Computed values

With r2SCAN+rVV10, we obtain for the La<sub>2</sub>SiO<sub>5</sub>(100) [P2<sub>1</sub>/c]/Ta(100) [Im-3m] interface (remark: carriers leaked into the film; an idealized interface; this method failed its lab check) a relaxed-ion A/C of the interface of -1.3 m²/F and an additional equivalent oxide thickness (EOT) including ionic relaxation of -0.5 Å.

With r2SCAN+rVV10, we obtain for the Al<sub>2</sub>O<sub>3</sub>(100) [C2/m]/SrRuO<sub>3</sub>(010) [Pnma] interface (remark: an idealized interface; this method failed its lab check) a relaxed-ion A/C of the interface of 2.0 m²/F and an additional equivalent oxide thickness (EOT) including ionic relaxation of 0.7 Å.

Calculations on the CaF<sub>2</sub>(110) [Fm-3m]/Rh(110) [Fm-3m] interface with r2SCAN+rVV10 (remark: an idealized interface; this method failed its lab check) yield a relaxed-ion A/C of the interface of 0.7 m²/F and an additional equivalent oxide thickness (EOT) including ionic relaxation of 0.2 Å.

With r2SCAN+rVV10, we obtain for the CaF<sub>2</sub>(110) [Fm-3m]/Pt(110) [Fm-3m] interface (remark: an idealized interface; this method failed its lab check) a relaxed-ion A/C of the interface of -0.8 m²/F and an additional equivalent oxide thickness (EOT) including ionic relaxation of -0.3 Å.

Calculations on Fm-3m CaF2(111) on P63/mmc Ti(0001) with r2SCAN+rVV10 (remark: an idealized interface; this method failed its lab check) yield a relaxed-ion A/C of the interface of -3.7 m²/F and an additional equivalent oxide thickness (EOT) including ionic relaxation of -1.3 Å.

With r2SCAN+rVV10, we obtain for the La<sub>2</sub>Zr<sub>2</sub>O<sub>7</sub>(110) [Fd-3m]/Ir(110) [Fm-3m] interface (remark: an idealized interface; this method failed its lab check) a relaxed-ion A/C of the interface of 2.5 m²/F and an additional equivalent oxide thickness (EOT) including ionic relaxation of 0.9 Å.

Calculations on the BaZrO<sub>3</sub>(100) [Pm-3m]/RuAl(100) [Pm-3m] interface with r2SCAN+rVV10 (remark: it rests on a soft mode; an idealized interface; this method failed its lab check) yield a relaxed-ion A/C of the interface of 0.8 m²/F and an additional equivalent oxide thickness (EOT) including ionic relaxation of 0.3 Å.

Calculations on the ZrO<sub>2</sub>(110) [Fm-3m]/Mo(110) [Im-3m] interface with r2SCAN+rVV10 (remark: it rests on a soft mode; an idealized interface; this method failed its lab check) yield a relaxed-ion A/C of the interface of -1.0 m²/F and an additional equivalent oxide thickness (EOT) including ionic relaxation of -0.3 Å.